With PBEsol, we obtain for a neutral germanium-site vacancy (V(Ge)) in α-quartz germanium oxide (27-atom cell) a net spin moment of the cell of 4 μB and a largest spin moment on one atom of 0.837 μB.
Calculations on a (11-20)-oriented ordered Sn0.25Si0.75 surface [R3m, no. 160] (4.0 Å film, hydrogen-capped) with PBEsol yield an ionization energy of 5.03 eV.
With PBEsol, we obtain for a (010)-oriented ZrTiNbN3 surface [Imm2, no. 44] (4.4 Å film) a work function of 2.79 eV.
Calculations on neutral interstitial lithium (Li(i)) in zinc germanium diphosphide [P-4m2, no. 115] (32-atom cell, from the pure elements) with LDA (remark: doubtful: it includes the strain energy of another functional's geometry) yield a formation energy of -0.37 eV.
With PBE+D3(BJ), we obtain for a sheet of Hg2OI [C2/c] (2 layers) (remark: doubtful: the cells may differ in a second way, such as a distortion that only some of them made, so their differences needn't come from the stated change) a mean distance to the nearest neighbour of 2.286 Å, a height between the outermost atoms of 4.377 Å and a mean spacing of the layers of 3.152 Å.
With PBE+D3(BJ), we obtain for 3R-tantalum disulphide a density of states within about 0.2 eV of the Fermi level of 0.729 states/eV per atom and a mean Fermi velocity of 2.785 10⁵ m/s.
Calculations on the (10-11) surface of rhombohedral Sb [R-3m] (14.4 Å film) with PBE yield a mean distance to the nearest neighbour of 2.960 Å, a distance between the film's outermost nuclei of 12.70 Å and a shortest distance between two atoms of 2.956 Å.
With HSE06, we obtain for a sheet of GeS an electron affinity of 2.94 eV.
With PBEsol, we obtain for PtNiGeSi [Pmc21, no. 26] a formation energy of -0.52 eV per atom.
Calculations on a (110)-oriented slab of indium monophosphide (about 8 Å thick, with N for the outermost P) with PBEsol yield an ionization energy of 4.87 eV.
With LDA, we obtain for a (100)-oriented LaNi2Ge2 surface [I4/mmm, no. 139] (4.2 Å film) (remark: doubtful) a density of states within about 0.2 eV of the Fermi level of 0.875 states/eV per atom.
With PBE, we obtain for TiGeSi [C2/c, no. 15] a volume of 15.1 Å³ per atom.
With rev-vdW-DF2, we obtain for a neutral Sn-on-S antisite in Sn3SSe2 [P-3m1] (24-atom cell, from the pure elements) (remark: doubtful: it includes the strain energy of another functional's geometry) a formation energy of 2.25 eV.
Calculations on a sheet of SnGe2Sb6Te12 with PBE yield a mean distance to the nearest neighbour of 3.027 Å, a height between the outermost atoms of 11.01 Å, a lattice constant a of 7.496 Å, a mean distance from Ge to its 6 nearest neighbours of 3.034 Å and a mean distance from Sn to its 6 nearest neighbours of 3.133 Å.
With PBE+D3(BJ), we obtain for a (100)-oriented ordered InAs0.5Sb0.5 surface [Pmn21, no. 31] (4.5 Å film) (remark: doubtful: it includes the strain energy of another functional's geometry) a surface energy of 0.48 J/m².
Calculations on a (100)-oriented LuNaSSe surface [I41md, no. 109] (11.2 Å film) with r²SCAN yield an ionization energy of 5.34 eV.
With HSE06@PBE, we obtain for the (11-20) surface of CdZnSeTe [R3m] (19.7 Å film) a calculated band gap of 1.72 eV.
Calculations on the (11-20) surface of Sn2SeTe [R-3m] (4.3 Å film) with PBEsol yield an ionization energy of 4.77 eV.
Calculations on a (11-20)-oriented InAl2P2As surface [P3m1, no. 156] (8.0 Å film) with PBEsol yield an electron affinity of 4.25 eV.
With AM05, we obtain for a substitutional tungsten impurity at the molybdenum site (W(Mo)) (site 2 of 2) in VMoN2 [P-3m1, no. 164] (1 in 8) (remark: doubtful: it includes the strain energy of another functional's geometry) a substitution energy of 0.28 eV.
Calculations on ordered Ga0.8Al0.2As0.6Sb0.4 [Cm, no. 8] with PBE yield a mean distance from As to its 4 nearest neighbours of 2.513 Å.
With optB88-vdW, we obtain for a (11-20)-oriented niobium(II) sulfide surface [P-6m2, no. 187] (6.5 Å film) a work function of 4.32 eV.
Calculations on a substitutional germanium impurity at the gallium site (Ge(Ga)) in ordered In0.5Ga0.5P0.5Sb0.5 [R3m, no. 160] (1 in 7) with PBE yield a lattice constant a of 4.303 Å, a lattice constant c of 21.36 Å, a mean distance from the doped site to its 4 nearest neighbours of 2.732 Å and a change in volume per atom of 0.478 %.
With PBEsol, we obtain for ordered Mg0.5Zn0.5GeO2 [Pm, no. 6] a mean electronic relative permittivity of 5.006 and a long-wavelength refractive index (mean over directions) of 2.237.
Calculations on ordered Cd0.5Zn0.5Al1.5Ga0.5O4 [P-1, no. 2] with MACE-MPA-0 (machine-learned potential) yield a bulk modulus of 183 GPa.
With LDA, we obtain for ordered TiNCl0.5Br0.5 [Pmm2, no. 25] (remark: doubtful: it includes the strain energy of another functional's geometry) a formation energy of -1.79 eV per atom.
With PBE, we obtain for a (100)-oriented LiAuO surface [I4/mmm, no. 139] (9.2 Å film) a surface energy of 1.60 J/m².
Experimentally, MnSi (P213) has an ordered moment of 0.4 μB (B20, for Mn, approximate, low-temperature helical phase). With r²SCAN, we obtain for B20 manganese silicide a density of states within about 0.4 eV of the Fermi level of 0.389 states/eV per atom, a spin polarisation near the Fermi level of -26.63 % and a largest spin moment on one atom of 2.265 μB.
With PBE+D3(BJ), we obtain for Sr3P4 [Fdd2] (remark: doubtful: it includes the strain energy of another functional's geometry) a formation energy of -1.01 eV per atom.
Calculations on a (100)-oriented Sr2CuO2Br2 surface [I4/mmm, no. 139] (10.0 Å film) with PET-OMat-S (machine-learned potential) yield a surface energy of 0.84 J/m².
Calculations on FeCoSi4 [R-3m, no. 166] with r²SCAN yield a density of states within about 0.4 eV of the Fermi level of 0.549 states/eV per atom.
With r²SCAN, we obtain for a neutral H interstitial in PbGeC2 [P-4m2] (32-atom cell, from the pure elements) (remark: doubtful: it includes the strain energy of another functional's geometry) a formation energy of 1.47 eV.